LAK ΔSCF on r²SCAN geometries gives a Zn atom (with a share of the trapped electrons; neighbours O at 1.89, 1.89 and 1.93 Å; nearest metal Zn at 2.85 Å; 2.54 Å from the defect) at an O vacancy (charge 0; the missing O was bonded to 1 In and 3 Zn; nearest metals Zn at 1.5 Å, In at 1.9 Å, Zn at 2.3 Å, Zn at 2.5 Å and Zn at 3.7 Å) in amorphous phase of In-Ga-Zn-O with 2:1:2 cation stoichiometry (remark: not checked against measurements; a learned potential made the glass) a core-level Zn 2p binding-energy shift (relative to its element's mean in the defect-free film) of 0.48 eV.
LAK ΔSCF on r²SCAN geometries gives a Zn atom (with a share of the trapped electrons; neighbours O at 1.89 and 1.93 Å; nearest metal Ga at 2.45 Å; 1.57 Å from the defect) at an O vacancy (charge 0; the missing O was bonded to 1 Ga and 2 Zn; nearest metals Zn at 1.6 Å, Zn at 1.6 Å, Ga at 1.6 Å, Zn at 3.2 Å and Zn at 3.4 Å) in amorphous Ga-Zn oxide (Ga:Zn = 1:5) (remark: not checked against measurements; a learned potential made the glass) a core-level Zn 2p binding-energy shift (relative to its element's mean in the defect-free film) of 0.33 eV.
LAK ΔSCF on r²SCAN geometries gives a Zn atom (neighbours O at 1.87, 1.94, 1.98 and 2.01 Å; nearest metal In at 3.05 Å; 2.19 Å from the defect) at an O vacancy (charge +2; the missing O was bonded to 2 In, 1 Ga and 1 Zn; nearest metals Zn at 2.2 Å, Ga at 2.3 Å, In at 2.5 Å, In at 2.5 Å and Ga at 3.2 Å) in amorphous phase of In-Ga-Zn-O with 4:1:1 cation stoichiometry (remark: not checked against measurements; a learned potential made the glass; includes a lasting rearrangement of the glass; without the cell's charged background, about 0.2 eV higher per unit of positive charge) a core-level Zn 2p binding-energy shift (relative to its element's mean in the defect-free film) of -0.09 eV.
PBEsol ΔSCF on HSE06 geometries gives a Zn atom (bonded to 4 O at 1.96 to 2.02 Å; 2.5 Å from the defect's centre; 3.9 Å into the amorphous InGaZnO4 from the interface) at an O vacancy with added H (charge +3; 1.6 Å into the amorphous InGaZnO4 from the interface) in a stack of a-Al2O3/a-InGaZnO4 stack (remark: atoms' shifts narrowly missed their lab check; one small model of the interface; includes a wider rearrangement of the stack; an unsure alignment; atoms move off their sites; the passivant doesn't stay bonded at the defect) a core-level Zn 2p binding-energy shift (relative to the same atom without the defect) of 0.85 eV, an initial-state part of the Zn 2p shift (relative to the same atom without the defect) of 0.93 eV and a final-state (screening) part of the Zn 2p shift (relative to the same atom without the defect) of -0.08 eV.
r²SCAN ΔSCF gives a Zn atom (neighbours O at 1.99, 2.02, 2.04, 2.05 and 2.15 Å; nearest metal Ga at 2.75 Å) in amorphous In-Ga-Zn oxide (In:Ga:Zn = 2:1:1) (defect-free, quenched sample 8) (remark: not checked against measurements; a learned potential made the glass) a core-level Zn 2p binding-energy shift (relative to its element's mean in the defect-free film) of -0.57 eV.
LAK ΔSCF on r²SCAN geometries predicts that a Zn atom (neighbours O at 1.92, 1.94, 2.00 and 2.07 Å; nearest metal Zn at 2.95 Å) in amorphous indium-zinc oxide (2:1 In:Zn) (quenched sample no. 3, free of defects) (remark: not checked against measurements; a learned potential made the glass) has a core-level Zn 2p binding-energy shift (relative to its element's mean in the defect-free film) of 0.13 eV.
HSE06 ΔSCF on r²SCAN geometries gives a Zn atom (neighbours O at 1.93, 1.98, 2.02 and 2.04 Å; nearest metal Zn at 2.91 Å; 2.23 Å from the defect) at interstitial H (charge +1; as a hydroxyl; nearest metals Zn at 2.2 Å, Zn at 2.5 Å, In at 2.7 Å, In at 2.8 Å and Zn at 2.8 Å) in amorphous indium-zinc oxide (1:3 In:Zn) (remark: not checked against measurements; a learned potential made the glass; without the cell's charged background, about 0.2 eV higher per unit of positive charge) a core-level Zn 2p binding-energy shift (relative to its element's mean in the defect-free film) of 0.33 eV.
LAK ΔSCF on r²SCAN geometries predicts that a Zn atom (neighbours O at 1.95, 1.98 and 1.99 Å; H at 1.74 Å; nearest metal Zn at 2.75 Å; 1.74 Å from the defect) at an O vacancy holding one H (charge +1; as H on metal; the missing O was bonded to 3 In and 1 Zn; nearest metals Zn at 2.0 Å, In at 2.3 Å, In at 2.4 Å, In at 2.8 Å and In at 2.8 Å) in amorphous phase of In-Ga-Zn-O with 5:1:6 cation stoichiometry (remark: not checked against measurements; a learned potential made the glass; without the cell's charged background, about 0.2 eV higher per unit of positive charge) has a core-level Zn 2p binding-energy shift (relative to its element's mean in the defect-free film) of 0.45 eV.
r²SCAN ΔSCF gives a Zn atom (neighbours O at 1.92, 1.94 and 2.27 Å; H at 1.58 Å; nearest metal Zn at 2.73 Å; 1.58 Å from the defect) at interstitial H (charge -1; as H on metal; nearest metals Zn at 1.6 Å, Zn at 2.0 Å, Zn at 2.7 Å, Zn at 2.9 Å and Zn at 3.0 Å) in amorphous Ga-Zn oxide (Ga:Zn = 1:2) (remark: not checked against measurements; a learned potential made the glass; usually not the lowest form at this charge; includes a lasting rearrangement of the glass; without the cell's charged background, about 0.2 eV higher per unit of positive charge) a core-level Zn 2p binding-energy shift (relative to its element's mean in the defect-free film) of 0.45 eV.
r²SCAN ΔSCF predicts that a Zn atom (with a share of the trapped electrons; neighbours O at 2.01, 2.01 and 2.12 Å; nearest metal Zn at 2.42 Å; 4.44 Å from the defect) at interstitial H (charge -1; as a hydroxyl; nearest metals Zn at 2.5 Å, Ga at 2.7 Å, Zn at 2.7 Å, In at 2.9 Å and In at 2.9 Å) in amorphous phase of In-Ga-Zn-O with 2:1:3 cation stoichiometry (remark: not checked against measurements; a learned potential made the glass; it may ionize in a larger cell; metals trap two of the electrons, and in HSE06 such forms are almost never as stable as charge +1; includes a lasting rearrangement of the glass; without the cell's charged background, about 0.2 eV higher per unit of positive charge) has a core-level Zn 2p binding-energy shift (relative to its element's mean in the defect-free film) of 0.33 eV.
LAK ΔSCF on r²SCAN geometries predicts that a Zn atom (neighbours O at 1.93, 1.94 and 1.94 Å; H at 1.66 Å; nearest metal Zn at 2.80 Å; 1.66 Å from the defect) at an O vacancy with one H 2.4 Å away (charge -1; as H on metal; the missing O was bonded to 3 In and 1 Ga; the metals nearest to the vacant site are Ga at 1.4 Å, In at 1.9 Å, In at 2.1 Å, In at 2.5 Å and Ga at 3.4 Å) in amorphous InGaZnO4 (remark: not checked against measurements; a learned potential made the glass; it may ionize in a larger cell; metals trap two of the electrons, and in HSE06 such forms are almost never as stable as charge +1; without the cell's charged background, about 0.2 eV higher per unit of positive charge) has a core-level Zn 2p binding-energy shift (relative to its element's mean in the defect-free film) of -0.18 eV.
HSE06 ΔSCF on r²SCAN geometries predicts that a Zn atom (neighbours O at 1.91, 1.92, 1.99 and 2.13 Å; nearest metal Zn at 2.77 Å; 3.87 Å from the defect) at an O vacancy (charge +2; the missing O was bonded to 3 Ga; nearest metals Ga at 1.8 Å, Ga at 2.2 Å, Ga at 2.5 Å, Zn at 2.9 Å and Zn at 3.8 Å) in amorphous gallium-zinc oxide (1:1 Ga:Zn) (remark: not checked against measurements; a learned potential made the glass; includes a lasting rearrangement of the glass; without the cell's charged background, about 0.2 eV higher per unit of positive charge) has a core-level Zn 2p binding-energy shift (relative to its element's mean in the defect-free film) of 0.30 eV.
HSE06 ΔSCF on r²SCAN geometries gives the metal atom (of those within 4 Å) whose 1s level changes most at an O vacancy (charge +2) in amorphous phase of In-Ga-Zn-O with 3:1:2 cation stoichiometry (remark: not checked against measurements; a learned potential made the glass; without the cell's charged background, about 0.2 eV higher per unit of positive charge; some sites include a lasting rearrangement of the glass) a core-level Zn 2p binding-energy shift (relative to its element's mean in the defect-free film, mean over 12 sites where that is Zn) of 0.53 eV, a core-level Zn 2p binding-energy shift (relative to its element's mean in the defect-free film, lowest of 12 sites where that is Zn) of -0.15 eV, a core-level Zn 2p binding-energy shift (relative to its element's mean in the defect-free film, highest of 12 sites where that is Zn) of 1.01 eV and a core-level Zn 2p binding-energy shift (relative to its element's mean in the defect-free film, mean over the 6 sites where it's bonded to 4 O) of 0.45 eV.
HSE06 ΔSCF on r²SCAN geometries gives a Zn atom (with a share of the trapped electrons; neighbours O at 1.93 and 1.97 Å; nearest metal Zn at 2.47 Å; 1.83 Å from the defect) at an O vacancy (charge 0; the missing O was bonded to 5 Zn; nearest metals Zn at 1.7 Å, Zn at 1.8 Å, Zn at 2.0 Å, Zn at 2.1 Å and Zn at 2.5 Å) in amorphous indium-zinc oxide (1:2 In:Zn) (remark: not checked against measurements; a learned potential made the glass; it may ionize in a larger cell) a core-level Zn 2p binding-energy shift (relative to its element's mean in the defect-free film) of 0.04 eV.
LAK ΔSCF on r²SCAN geometries gives a metal with a share of the trapped electrons at interstitial H (charge -1; with two electrons trapped on metals) in amorphous phase of In-Ga-Zn-O with 1:4:1 cation stoichiometry (remark: not checked against measurements; a learned potential made the glass; without the cell's charged background, about 0.2 eV higher per unit of positive charge; some sites may ionize in a larger cell; some sites include a lasting rearrangement of the glass; most sites are probably less stable than at charge +1) a core-level Zn 2p binding-energy shift (relative to its element's mean in the defect-free film, mean over 6 sites where that is Zn) of -0.31 eV, a core-level Zn 2p binding-energy shift (relative to its element's mean in the defect-free film, lowest of 6 sites where that is Zn) of -0.54 eV and a core-level Zn 2p binding-energy shift (relative to its element's mean in the defect-free film, highest of 6 sites where that is Zn) of 0.04 eV.
r²SCAN ΔSCF on HSE06 geometries predicts that a Zn atom (bonded to 4 O at 1.86 to 2.18 Å; 2.7 Å from the defect's centre; 2.6 Å into the amorphous InGaZn4O7 from the interface) at an O vacancy (charge +2; 2.7 Å into the amorphous InGaZn4O7 from the interface) in a stack of amorphous HfO2 on amorphous InGaZn4O7 (remark: atoms' shifts narrowly missed their lab check; one small model of the interface; includes a wider rearrangement of the stack) has a core-level Zn 2p binding-energy shift (relative to the same atom without the defect) of 0.59 eV.